Computed values

| Compound | Symmetry | Case | Theory | Remark | Result |
|---|---|---|---|---|---|
| coherent epitaxial Ta film on Al(110) | - | - | r2SCAN+rVV10 | - | biaxial misfit strain (positive if stretched) (against fcc (110) at the same volume per atom) -3.9 % |
| polar orthorhombic (Pca21) ZrO2 with Gd on 6.25% of the cation sites and compensating vacancies on 1.56% of the O sites | - | (001) film at -3% biaxial strain, one quasi-random Zr30Gd2O63 cell | DFT (PBEsol) | not checked against measurements | lattice constant a 5.104 Å; lattice constant b 4.924 Å; lattice constant c 5.221 Å |
| methylated amorphous SiO2 (a model of SiOCH), with 2.8 Si-CH3 and 1.4 OH per nm², carrying the product of O-H* + MoOF4 → O-MoOF3* + HF | - | reaction MoOF3* + H2 → MoHOF2* + HF, 1.45 nm² cell | optB88-vdW//r2SCAN+rVV10 | not checked against measurements; one patch of a glass that a learned potential made; the reference surface relaxed to a lower form; the slab may have a lower form | activation barrier (from the adsorbed state) 1.57 eV; transition-state energy (relative to the separated reactants) 1.46 eV; reaction energy (from the separated reactants to the adsorbed products) 0.69 eV; reaction energy (from the separated reactants to the separated products) 1.30 eV; desorption energy of the gaseous product 0.61 eV |
| Hf1 O2 | Pca2_1, no. 29 | N substituting for O next to a H interstitial defect (N_{O}–H_{i}), ground-state structure at each charge state q | hybrid DFT (HSE06) | not checked against measurements | change in formation energy at a hydrostatic volume change of -1.5% (charge +2, Fermi level at the valence band top) 138 meV; change in formation energy at a hydrostatic volume change of +1.5% (charge +2, Fermi level at the valence band top) -146 meV; change in formation energy at -2% biaxial strain in the (001) plane (charge +2, Fermi level at the valence band top) 250 meV; change in formation energy at +2% biaxial strain in the (001) plane (charge +2, Fermi level at the valence band top) -219 meV; change in formation energy at -1% strain under uniaxial stress along [100] (charge +2, Fermi level at the valence band top) 30 meV; change in formation energy at +1% strain under uniaxial stress along [100] (charge +2, Fermi level at the valence band top) -30 meV |
| bare Ru(0001) | - | band of the antisymmetric C-H stretch of CH2 bonded to C and S (mixed with the antisymmetric C-H stretch of CH3 bonded to C; one mode per cell) at the reacting site after the step EtSH → SEt* + H* (EtSH dissociates at a bond to H), 1.0 nm² cell | rev-vdW-DF2 | such values missed their lab check in r2SCAN+rVV10; the product may have lower forms | harmonic wavenumber 3025 cm-1 |
| atomic C adsorbed on Ni(111) | - | - | optB88-vdW//rev-vdW-DF2 | the same calculation in rev-vdW-DF2 missed its lab check | formation energy (against CH4(g) and H2(g)) 2.00 eV |
| zinc-blende SiGe | F-43m, no. 216 | F interstitial defect next to a H interstitial defect (F_{i}–H_{i}), an ordered alloy, charge 0, atom: Ge with 1 H at 1.59 Å and 3 Si at 2.38 Å, 1.6 Å from the defect | HSE06 ΔSCF on r2SCAN geometries | such values missed their lab check; one k-point can split like atoms by about 0.3 eV | core-level Ge 2p binding-energy shift (relative to the perfect crystal) 0.37 eV |
| a-GaZnO (Ga:Zn = 5:1) | - | O atom (bonded to 3 Ga; 3.23 Å from the defect) at interstitial H (charge -1; as H on metal; nearest metals Ga at 1.6 Å, Ga at 2.1 Å, Ga at 3.0 Å, Ga at 3.1 Å and Zn at 3.3 Å) | HSE06 on r2SCAN geometries | such values missed their lab check; a learned potential made the glass; usually not the lowest form at this charge; includes a lasting rearrangement of the glass | quadrupole coupling C_Q of ¹⁷O 5.99 MHz |
| bare TiN(100) surface | - | surface Ti atom (bonded to 5 N, and to O of the adsorbate; 0.1 Å below the adsorbate-free surface's top heavy atom) beside intact adsorbed H2O, θ = 0.86 nm⁻² | r2SCAN+rVV10 | - | shortest bond length Ti-N 2.05 Å; longest bond length Ti-N 2.14 Å; bond length Ti-O (to the adsorbate) 2.29 Å |
| gas-phase dissociative ionization e⁻ + B(NMe2)2 → B(NMe2) + NMe2⁺ + 2 e⁻ | - | - | B2GP-PLYP-D3(BJ)//ωB97X-D3(BJ) | not checked against measurements; a ground state's spin is unsure; the ion is taken intact, though it has a lower isomer | thermochemical threshold energy at 0 K 12.14 eV |
| reaction IrCl(CO)3(g) + Al(CH3)3(g) + 1/2 H2(g) → Ir(s) + Al(CH3)2Cl(g) + 3 CO(g) + CH4(g) | - | - | ωB97M(2) with measured sublimation enthalpies | the same calculation in ωB97M-V missed its lab check | reaction enthalpy at 298 K 0.00 eV |
| reduced-density amorphous InGaZnO4 (ρ = 5.53 g cm⁻³) | - | O atom (bonded to 2 Ga and 2 Zn; to 2 Ga and 1 Zn without the defect; 3.32 Å from the defect) at interstitial H (charge -1; as H on metal; nearest metals Zn at 1.6 Å, Ga at 2.0 Å, Zn at 3.0 Å, Zn at 3.1 Å and In at 3.2 Å) | DFT (r2SCAN) | such values missed their lab check; a learned potential made the glass; usually not the lowest form at this charge | quadrupole coupling C_Q of ¹⁷O 4.34 MHz; field-gradient asymmetry η 0.14 |
| elementary step Rh(cyclo[CCHCHCHCH])(COD)* → Rh(COD)* + cyclo[CCHCHCHCH]* over Rh(111) | - | cod: 1,5-cyclooctadiene | optB88-vdW//rev-vdW-DF2 | the same calculation in rev-vdW-DF2 missed its lab check | activation barrier from the adsorbed reactant 0.67 eV |
| c-BN | - | Ta substituting for B (TaB), q = +2, defect density 1×10²⁰ cm⁻³, RTA at 300 K, without phonon-carrier scattering | PBEsol (partly with r2SCAN force constants) + T-matrix and Boltzmann transport | the same calculation in r2SCAN missed its lab check on dopants that give free carriers; the defect's scattering is probably a little low; from a small supercell, whose images affect the defect strongly | phonon frequency (below which 50% of the heat is carried) 13 THz; phonon mean free path (below which 50% of the heat is carried) 61 nm |
| Cu | Fm-3m | Mn-H pair (Mn on Cu's site and interstitial H), 108-site supercell, 1.80 Å apart, sharing 3 host neighbours, H beside 3 Cu | RPBE on rescaled r2SCAN geometries | not checked against measurements | binding energy (positive if they attract) -0.101 eV |
| amorphous Si3N4 with 4.3 NH2 and 4.3 NH per nm² | - | reaction N-H* + SiH3(NSi2H6) → N-SiH3* + disilazane, 1.16 nm² cell, gas at 10 Pa | transition-state theory on optB88-vdW//r2SCAN+rVV10 | r2SCAN+rVV10 missed its lab check on sticking probabilities; its edge-sharing tetrahedra may be unusually reactive; one patch of a glass that a learned potential made; the slab has a lower form; with estimated vibrations | log10 of the net rate per site in s⁻¹, ignoring competing reactions (150 °C) -4.0; log10 of the net rate per site in s⁻¹, ignoring competing reactions (250 °C) -3.5; log10 of the net rate per site in s⁻¹, ignoring competing reactions (350 °C) -3.1; log10 of the net rate per site in s⁻¹, ignoring competing reactions (450 °C) -2.8 |
| amorphous In-Ga oxide (In:Ga = 1:5) | - | Ga atom (bonded to 5 O; 3.72 Å from the defect) at interstitial H (charge -1; as a hydroxyl; nearest metals Ga at 2.4 Å, Ga at 2.7 Å, In at 2.7 Å, Ga at 2.9 Å and Ga at 3.6 Å) | LAK on r2SCAN geometries | such values missed their lab check; a learned potential made the glass; metals trap two of the electrons, and in HSE06 such forms are almost never as stable as charge +1; includes a lasting rearrangement of the glass | quadrupole coupling C_Q of ⁷¹Ga 20.9 MHz |
| bare alpha-Al2O3 (0001) | - | surface Al atom (bonded to 3 O, and to Cl of the adsorbate; 0.5 Å above the adsorbate-free surface's top heavy atom) beside the adsorbed product of the step HfCl4 → HfCl3* + Cl*, θ = 0.73 nm⁻² | r2SCAN ΔSCF on r2SCAN+rVV10 geometries | its lab check passed, but had no case like this; its calibration, in a metal, may not carry over; the product may have lower forms | core-level Al 2p3/2 binding energy (from the vacuum level of the adsorbate-free surface, calibrated to one measured line) 77.81 eV |
| otherwise H-covered Si(110) | - | reaction BH2* + H* → BH* + H2(g) (elimination from an adsorbed fragment; the group's H leaves with the other site's H, and its B atom bonds to that site) at two bonded surface atoms (Si-BH2 and Si-H), 1.25 nm² cell | HSE06-D3(BJ)//r2SCAN+rVV10 | not checked against measurements; an unconfirmed saddle | activation barrier 2.04 eV; reverse barrier (from the adsorbed products) 0.06 eV |
| zinc blende Al0.75Sc0.25N with In on 16.7% of the cation sites | - | stress-free, one quasi-random Al28Sc12In8N48 cell | r2SCAN+rVV10 | - | effective coordination number of Al 4.0; mean bond length of Al 1.915 Å; effective coordination number of Sc 4.0; mean bond length of Sc 2.071 Å; effective coordination number of In 4.0; mean bond length of In 2.135 Å |
| Al1 Ir1 | Pm-3m, no. 221 | freestanding (110) thin film (t = 0.64 nm), 3-atomic-layer slab, ordered F adsorption on the top side at a coverage of 7.9 × 10¹⁴ atoms/cm² | PBEsol on rescaled r2SCAN geometries | not checked against measurements | adsorption energy per F atom (against ½ F2, negative if bound, without zero-point energy) -3.37 eV |
| TiO2 in the α-PbO2 structure with 2 Ti replaced by Nd and 1 oxygen vacancy in a cell of 8 formula units | - | stress-free P1 structure, lowest-energy arrangement identified | r2SCAN+rVV10 | not checked against measurements; the α-PbO2-type cell is probably only metastable; the α-PbO2-type cell is partly reconstructed; the α-PbO2-type cell's phonons weren't tested | mean bond length of Ti 1.910 Å; effective coordination number of Ti 4.9; mean bond length of Nd 2.415 Å; effective coordination number of Nd 7.2 |
| diamond (C) | - | lattice vacancy next to a H interstitial defect (V_{C}–H_{i}), charge -2, spin 1/2, about Cs symmetry, nucleus: C with 4 C at 1.54 to 1.56 Å, 2.45 Å from the atom with the most spin, mean of 2 alike | DD-PBE0 on HSE06 geometries | - | isotropic ¹³C hyperfine coupling a 25.0 MHz; axial ¹³C hyperfine coupling b (A∥ = a + 2b) 3.13 MHz; net spin on the atom (in its Voronoi cell) 0.025 electrons |
| layered hexagonal AlN alloyed with Zn and Mo (12.5% and 4.17% of the cation sublattice, respectively), flat layers imposed | - | zero stress, one Al40Zn6Mo2N48 special quasirandom structure (SQS) | r2SCAN+rVV10 | not checked against measurements; a structure has almost no gap, so the k-mesh may be too coarse | energy relative to the wurtzite phase 188.5 meV per formula unit |
| 2H-AlN | - | H substituting for N (HN), q = 0, H displaced into an interstitial–vacancy-like geometry, n_def = 1 × 10²⁰ cm⁻³ | PBEsol (partly with r2SCAN force constants) + T-matrix and Boltzmann transport | the same calculation in r2SCAN missed its lab check | mean phonon-defect scattering rate (2 THz) 1.9 ns⁻¹; mean phonon-defect scattering rate (3 THz) 15 ns⁻¹; mean phonon-defect scattering rate (4 THz) 88 ns⁻¹; mean phonon-defect scattering rate (6 THz) 130 ns⁻¹; mean phonon-defect scattering rate (8 THz) 110 ns⁻¹; mean phonon-defect scattering rate (12 THz) 110 ns⁻¹ |
| SiH3N(C(CH3)(NCH3))(CH3)* → SiH2N(C(CH3)(NCH3))(CH3)* + H* on the Ni-terminated δ-Ni2Si(100) surface (b < a < c) | - | - | optB88-vdW//rev-vdW-DF2 | the same calculation in rev-vdW-DF2 missed its lab check; it probably has a faster way to split | activation barrier from the adsorbed reactant 0.02 eV; energy of the transition state relative to the gas-phase reactant -2.71 eV |
| the reaction CH2NH2* → CH2NH* + H* on Si-terminated hexagonal MoSi2(10-11) | - | - | harmonic transition-state theory on r2SCAN+rVV10//rev-vdW-DF2 | the same calculation in rev-vdW-DF2 missed its lab check on barriers | log10 of the backward rate constant in s⁻¹ (300 °C, per site at unit coverages) 0.9 |
| N2 O1 Si2 | Cmc2_1, no. 36 | F substituting for O next to antisite N on the O sublattice (FO–NO), charge 0, Cs symmetry, atom: the defect's F, with 2 Si as neighbours | DFT (r2SCAN) | - | bond angle Si-F-Si 153 degrees |
| Al(111) with Co in a quarter of its top layer | - | - | DFT (PBEsol) | the clean slab's structure differs between functionals; the added element's arrangement is assumed | work function 4.02 eV |
| Si3H8* dissociation to SiH3SiH2SiH2* + H* on the CoSi(100) surface exposing both Co and Si | - | - | r2SCAN+rVV10//rev-vdW-DF2 | the same calculation in rev-vdW-DF2 missed its lab check; it probably has a faster way to split; no saddle was found on the path; the slab's lower magnetic state isn't used | energy of the proposed path's top relative to the gas-phase reactant -3.67 eV |
| isolated P⁰–K⁰ atom pair | - | ΔE = E_pair − ΣE_atom, lowest electronic state identified | scalar-relativistic r2SCAN | not checked against measurements | interaction energy (1.6 Å apart) 6.884 eV; interaction energy (1.8 Å apart) 3.427 eV; interaction energy (2 Å apart) 1.802 eV; interaction energy (2.2 Å apart) 0.296 eV; interaction energy (2.4 Å apart) -0.577 eV; interaction energy (2.6 Å apart) -0.978 eV |
| electron-impact cracking of HfFCl2 gas to HfFCl⁺ + Cl + 2e⁻ | - | - | r2SCAN-D4//ωB97X-D3(BJ) | not checked against measurements | thermochemical threshold energy at 0 K 12.81 eV |